Simulation summary

Compound	System	Method	Remark	ΔH_298 with respect to the isolated reactants [kJ mol⁻¹]
reactant complex (RC) for HfI₄ + CH₃CH(CH₃)OH → Hf(CH₃CH(CH₃)O)I3 + HI (protolysis, gas phase)	singlet state	PW6B95-D3(BJ)//ωB97X-D3(BJ)	not checked against measurements	-83.6
product complex of the gas-phase protolysis ReF₆ + CH₃CH(CH₃)OH → Re(CH₃CH(CH₃)O)F₅ + HF	doublet spin state	r2SCAN-D4//ωB97X-D3(BJ)	not checked against measurements; strong spin-orbit coupling is left out	-80.1
the reactant complex of the gas-phase protolysis MoCl5 + PH3 → Mo(PH2)Cl4 + HCl	doublet	r2SCAN-D4//ωB97X-D3(BJ)	not checked against measurements	-57.3
reactant complex of the gas-phase ligand exchange TiCpCl3 + AlCl3 → TiCl4 + AlCpCl2	singlet state	r2SCAN-D4//ωB97X-D3(BJ)	not checked against measurements	-69.7
intermediate of the gas-phase protolysis Ti(N(CH3)2)3Cp + HI → Ti(N(CH3)2)2CpI + HN(CH3)2	total spin 0, its only reacting bonds being the reactant-side Ti-N and the product-side H-N	PBE0-D3(BJ)//ωB97X-D3(BJ)	not checked against measurements	-116.4
reactant complex of the gas-phase abstraction Rh(MeCp)(chd) + O → Rh(cyclo[CH2CHCHCHCHCH])(MeCp) + OH	triplet; chd: 1,3-cyclohexadiene	r2SCAN-D4//ωB97X-D3(BJ)	not checked against measurements	-227.6
the reactant complex of the gas-phase ligand exchange TiH(N(CH3)2)2Cl + SiH4 → TiH2(N(CH3)2)2 + SiH3Cl	singlet	PW6B95-D3(BJ)//ωB97X-D3(BJ)	not checked against measurements	-8.2
the product complex of the gas-phase abstraction TaI5 + GeH3 → TaI4 + GeH3I	doublet	ωB97M-V//ωB97X-D3(BJ)	not checked against measurements; strong spin-orbit coupling is left out	-143.0
reactant complex (RC) for the abstraction Sn(CH₃)₄(g) + O(g) → Sn(CH₂)(CH₃)₃(g) + OH(g)	2S+1 = 3	PBE0-D3(BJ)//ωB97X-D3(BJ)	not checked against measurements	-3.0
pre-reaction complex of the gas-phase protolysis RhCl(PF₃)₂ + H₂O₂ → Rh(OOH)(PF₃)₂ + HCl	singlet state	r2SCAN-D4//ωB97X-D3(BJ)	not checked against measurements	-104.0
the product complex of the gas-phase ligand exchange TiF4 + SnCl4 → TiClF3 + SnCl3F	singlet	PBE0-D3(BJ)//ωB97X-D3(BJ)	not checked against measurements	30.6
the reactant complex of the gas-phase protolysis SiCl(CH3)(OH)2 + H2O → SiCl(OH)3 + CH4	singlet	PW6B95-D3(BJ)//ωB97X-D3(BJ)	not checked against measurements	-25.2
prereaction complex for the ligand exchange CuI(g) + SiCl₄(g) → CuCl(g) + SiCl₃I(g)	singlet state	PBE0-D3(BJ)//ωB97X-D3(BJ)	not checked against measurements	-67.3
product complex of the gas-phase ligand exchange Ti(CH3)2Cp2 + Zn(C2H5)2 → Ti(C2H5)(CH3)Cp2 + Zn(C2H5)(CH3)	singlet state	ωB97M-V//ωB97X-D3(BJ)	not checked against measurements	-33.4
prereaction complex for the ligand exchange WCl₅(g) + Ga(CH₃)₃(g) → W(CH₃)Cl₄(g) + Ga(CH₃)₂Cl(g)	doublet spin state	ωB97M-V//ωB97X-D3(BJ)	not checked against measurements; strong spin-orbit coupling is left out	-24.7
reactant complex of the gas-phase abstraction Cu(P(CH3)3)(acac) + CH3 → Cu(CH3C(O)CHC(CH2)O)(P(CH3)3) + CH4	doublet; acac: acetylacetonate	ωB97M-V//ωB97X-D3(BJ)	not checked against measurements	-61.4
intermediate of the gas-phase silylation Hf(N(CH3)2)4 + SiH2Cl2 → Hf(N(CH3)2)3(SiHCl2) + HN(CH3)2	total spin 0, its only reacting bonds being the reactant-side Hf-N and the product-side H-N	r2SCAN-D4//ωB97X-D3(BJ)	not checked against measurements	12.9
reactant complex of the gas-phase oxidative addition Cu(acac) + HI → CuH(acac)I	singlet; acac: acetylacetonate	ωB97M-V//ωB97X-D3(BJ)	not checked against measurements	-64.0
pre-reaction complex of the gas-phase protolysis Ru(NH₂)F₄ + NH₃ → Ru(NH₂)₂F₃ + HF	doublet spin state	PW6B95-D3(BJ)//ωB97X-D3(BJ)	not checked against measurements	-118.7
pre-reaction complex of Cu(acac)2 with HN(CH₃)₂ in the gas-phase protolysis giving Cu(N(CH₃)₂)(acac) and Hacac	doublet; Hacac: acetylacetone (enol), acac: acetylacetonate	r2SCAN-D4//ωB97X-D3(BJ)	not checked against measurements	-49.9
prereaction complex for the ligand exchange TiH₂Cl₂(g) + BH₃(g) → TiH₃Cl(g) + BH₂Cl(g)	singlet state	ωB97M-V//ωB97X-D3(BJ)	not checked against measurements	-208.9
an intermediate of the gas-phase protolysis ScCp3 + N2H4 → Sc(NH2NH)Cp2 + CpH	singlet, whose only reacting bonds are the old H-N and the new Sc-N	PBE0-D3(BJ)//ωB97X-D3(BJ)	not checked against measurements	-35.0
initial complex [V(N(CH₃)₂)4, H] of the gas-phase abstraction channel giving V(CH₃NCH₂)(N(CH₃)₂)3 + H₂	2S+1 = 3	ωB97M-V//ωB97X-D3(BJ)	not checked against measurements	1.1
product complex of the gas-phase protolysis Hf(N(CH3)2)3Cp + N2H4 → Hf(N(CH3)2)2(NH2NH)Cp + HN(CH3)2	singlet state	PW6B95-D3(BJ)//ωB97X-D3(BJ)	not checked against measurements	-60.4